theta-Al2O3, Al monovacancy (V_Al), 4-fold O-coordinated Al site, mean distance 1.77 Å, total magnetic moment 2 μB for q = -1 and 1 μB for q = -2, metastable configuration for q = -2 / DFT-HSE06 (remark: such values missed their lab check) / free-to-bound emission linewidth at 0 K (hole capture in charge state -2): 0.67 eV
wurtzite GaN (P63mc), Fe on Ga's site next to Zn on Ga's site, charge 0, spin 2, about C1 symmetry, nucleus: Ga with 4 N at 1.94 to 1.98 Å, 3.2 Å from the atom with the most spin / DFT-HSE06 (remark: the isotropic part lacks core polarization) / ⁶⁹Ga principal hyperfine coupling constant (smallest in magnitude): 10.9 MHz / ⁶⁹Ga principal hyperfine coupling constant (second largest in magnitude): 11.5 MHz / ⁶⁹Ga A-tensor eigenvalue of largest magnitude: 15.5 MHz
substitutional Al on an In site with added F near the amorphous HfO2/amorphous In2O3 interface, 0.3 Å from interface 1 on the amorphous In2O3 side / HISS (remark: one site in one model; the passivant doesn't stay bonded at the defect; not checked against measurements) / ΔE of the passivation reaction with F2 molecules as reference, EF = midgap of a-In2O3 (ΔE < 0 exothermic): -1.27 eV / E_reaction (passivation by HF, −1/2 H2) at EF = E_midgap of a-In2O3, negative for exothermic: 1.77 eV
zircon-type ZrSiO4, F substituting for O (F_O), spin state with total moment 0 μB for defect charge +1 and 1 μB for defect charge 0 / DD-r²SCAN (remark: one charge is never the lowest (negative U); such values missed their lab check) / Eem^vert (e⁻ capture, initial q = +1): 0.33 eV / vertical absorption energy for exciting an electron from the defect at charge 0 to the conduction band: 2.34 eV / vertical emission energy for radiative hole capture at charge state 0: 5.34 eV / vertical absorption energy for exciting a valence band electron to the defect at charge +1: 7.35 eV
NH3-facilitated water attack on cluster-modeled SiCN (Si(CH3)2(NH2)-NHSiH3) with Si-N bond rupture in an aqueous medium, 3 added explicit waters, c(etchant) = 1 mol/L, along the associative path / PBE0-D3(BJ)/SMD//B3LYP-D4 (remark: this method missed its lab check; the change with temperature is unreliable; ωB97M-V's Si-N barriers are far below those from measured etch rates) / log10 of the Eyring rate constant per bond (s⁻¹) at 80 °C and 1 M etchant: -1.2
a-In–Ga–Zn–O with cation ratio In:Ga:Zn = 4:1:1, In atom (bonded to 6 O; 2.59 Å from the defect) at interstitial H (charge -1; as a hydroxyl; nearest metals In at 2.6 Å, In at 2.6 Å, In at 2.7 Å, Ga at 3.1 Å and In at 3.1 Å) / DFT-r2SCAN (remark: not checked against measurements; a learned potential made the glass; metals trap two of the electrons, and in HSE06 such forms are almost never as stable as charge +1; includes a lasting rearrangement of the glass; without the cell's charged background, about 0.2 eV higher per unit of positive charge; with the core hole its sign may differ) / initial-state In 1s core-level binding energy shift relative to the In average in the defect-free film: -0.17 eV / initial-state In 1s core-level shift (CLS) from the same atom's binding energy in the pristine structure: 0.39 eV
Si(100)-(2×1), with one H on each dimer atom, reaction Si-H* + TaF5 → Si-TaF4* + HF (ligand exchange on a hydrogen-ended surface), 1.18 nm² cell / transition-state theory on RPBE//r²SCAN+rVV10 (remark: not checked against measurements) / lg(r/s⁻¹) per vacant site for reaction from the gas phase at 100 °C and 1 Torr: -25.2 / lg(r/s⁻¹) per vacant site for reaction from the gas phase at 200 °C and 1 Torr: -19.5 / lg(r/s⁻¹) per vacant site for reaction from the gas phase at 300 °C and 1 Torr: -15.8 / lg(r/s⁻¹) per vacant site for reaction from the gas phase at 400 °C and 1 Torr: -13.2
the aqueous cleavage of the Si-O bond of Si(OH)3-OTi(OH)3 (a cluster model of a silicate of Ti) by water, 3 further explicit waters, in pure water, associative path / r²SCAN-D4/SMD//B3LYP-D4 (remark: this method missed its lab check; the metal has fewer neighbors than in many solids, so may react far more easily than its film; the metal may hold too few waters; forms with a further bridge, which can be much lower, were left out) / log₁₀(k_TST/s⁻¹) per bond (pure H₂O, 25 °C): 1.3
free-standing rs-ZnO(110) (bulk space group Fm-3m, thickness of 10 cation layers), 2 by 2 cell, each surface having taken up 3 HF for every 51 Å² / r²SCAN+rVV10 (remark: not checked against measurements) / average bond length d_avg in cation layer 1 from the surface (mean of both sides of the slab): 1.996 Å / average bond length d_avg in cation layer 2 from the surface (mean of both sides of the slab): 2.107 Å / average bond length d_avg in cation layer 3 from the surface (mean of both sides of the slab): 2.127 Å / average bond length d_avg in cation layer 4 from the surface (mean of both sides of the slab): 2.128 Å / average bond length d_avg in cation layer 5 from the surface (mean of both sides of the slab): 2.130 Å
CdTe, Na–vacancy complex (Na_Cd–V_Te), charge -1, atom: Na with 3 Te at 3.04 to 3.07 Å and 2 Cd at 3.53 Å, part of the defect / HSE06 ΔSCF on r²SCAN geometries (remark: such values missed their lab check, which had only other elements) / Na 1s core-level binding energy shift relative to substitutional Na on the Cd site in charge state -1: 0.94 eV
amorphous In-Ga-Zn oxide (In:Ga:Zn = 2:3:1), O atom (bonded to 1 In and 2 Ga; 3.16 Å from the defect) at an O vacancy holding one H (charge +1; as H on metal; the missing O was bonded to 1 In, 2 Ga and 1 Zn; nearest metals Ga at 2.0 Å, Zn at 2.1 Å, In at 2.3 Å, Ga at 2.4 Å and Ga at 3.4 Å) / HSE06 on r²SCAN geometries (remark: such values missed their lab check; a learned potential made the glass; includes a lasting rearrangement of the glass) / C_Q(¹⁷O): 5.59 MHz
Ti-doped 3C-SiC (F-43m) with 6.25% of the C sites substituted (3.0×10²¹ cm⁻³), non-SOC calculation, ordered array of charge-neutral dopants, undoped r2SCAN cell parameters, dopant point group 3m / LAK on r²SCAN geometries (remark: not checked against measurements) / calculated undoped host band gap: 2.134 eV / calculated lowest unoccupied minus highest occupied band energy in the doped supercell over the k-point set: 0.358 eV
As2Se3 in the amorphous state, one CO2 molecule, one amorphous cell, at the diffusion path's bottleneck, nearest atom 1.46 Å from its center in the gas-free matrix, minimum penetrant–matrix distance C–Se 2.87 Å / r²SCAN+rVV10 (remark: not checked against measurements; a learned potential made the glass; a lower path may be missing; the top is approximate, as no saddle converged) / Ea for permeation (highest transition state on the easiest route through the glass vs. the free gas): 0.92 eV / energy barrier for diffusion along the easiest path through the glass (highest point minus lowest-energy site): 1.21 eV / change in the permeation barrier due to zero-point motion: 0.01 eV
a-In–Ga–Zn–O with cation ratio In:Ga:Zn = 1:3:2, O atom (bonded to 3 Ga; 3.20 Å from the defect) at interstitial H (charge -1; as a hydroxyl; nearest metals Ga at 2.4 Å, Ga at 2.7 Å, Ga at 2.7 Å, Zn at 2.7 Å and Zn at 2.7 Å) / HSE06 on r²SCAN geometries (remark: such values missed their lab check; a learned potential made the glass; metals trap two of the electrons, and in HSE06 such forms are almost never as stable as charge +1; includes a lasting rearrangement of the glass) / C_Q(¹⁷O): 5.67 MHz
ScAl3 (No. 221), Si_Sc at the (111) CTB, mirror-related twin domains, vs. its bulk position / r²SCAN (VASP) (remark: not checked against measurements; the reference site may not be converged) / site energy at 0.0 Å from the fault center with 12 Al neighbors: -0.173 eV / site energy at 2.3 Å from the fault center with 12 Al neighbors: -0.162 eV / site energy at 4.7 Å from the fault center with 12 Al neighbors: 0.029 eV
Ta on the Ru site at the coincidence interface between RuAl(110) and Ti-terminated TiN(111), Γ = 1/1.64 atoms/nm², 13:21 interface supercell, twisted by 11.3°, TiN lattice strained 1.7% and -1.2% / DFT-r2SCAN (remark: not checked against measurements; an idealized interface, with no sites tried inside the TiN) / energy change on moving the solute from a substitutional site in bulk RuAl to the most stable segregation site: 0.16 eV